Compound & Space group & Method & Remark & Result \\
\hline
BeHgMgTe$_3$ & Imm2, No. 44 & revPBE0 & - & softest optical mode frequency at q = 0 (negative if unstable) 30.88 1/cm \\
Ba$_2$ZnSeO$_6$ & Fm$\bar{3}$m, No. 225 & vdW-DF3-opt1 & - & softest optical mode frequency at q = 0 (negative if unstable) 134.4 1/cm \\
MnPd$_2$Pt & P4/mmm, No. 123 & r2SCAN+SOC & - & magnetic moment per atom 1.18 μB/atom \\
Ag2BeS4Sn & I-42m & DFT (LDA) & without LO-TO splitting & ω$_{max}$(Γ) 571 1/cm \\